Simulation summary

We ran SevenNet-l3i5 (machine-learned potential) on Pt₄NiSi₅ (P3m1) and found that its formation energy is -0.55 eV per atom.
When MoCrO₃S₃ (Pm) (at 1.5 GPa) is calculated with PBE+D3(BJ), the cell volume per atom is 18.5 Å3/atom.
When PdNi3Ag2Sn2 (Pm) (-0.75% biaxial strain in the (010) plane) is calculated with revTPSS, the N(E) within ~0.2 eV of EF is 0.591 states/eV per atom.
When Mo₆PtAl (Pm3̄) (+2.25% uniaxial strain along [111], other dimensions held) is calculated with MACE-MPA-0 (machine-learned potential), the E_strain is 8.290 meV/atom and the uniaxial stress (tension positive) is 7.320 GPa.
When CoPdGe (P4/nmm) is calculated with DFT (r2SCAN), the cell volume per atom is 13.6 Å3/atom.
We ran PBE0 on ordered Zr₀.₅Hf₀.₅O₂ (I4̄m2) (on the lattice of ZrTiO4) and found that its calculated energy gap is 6.66 eV.
When Mg₄CdZnO₆ (P2/m) (at 12 GPa) is calculated with DFT (PBEsol) (remark: without LO-TO splitting), the maximum zone-center phonon frequency (no LO-TO splitting) is 658 cm-1.
We ran DFT (PBE) on B2 NiAl (Pm-3m) (+2% uniaxial strain along [110], other dimensions held) and found that its nearest-neighbor distance averaged over all atoms is 2.506 Å, its minimum first-shell coordination distance d_min of Ni is 2.506 Å and its distance from nickel to the furthest atom in its first coordination sphere is 2.540 Å.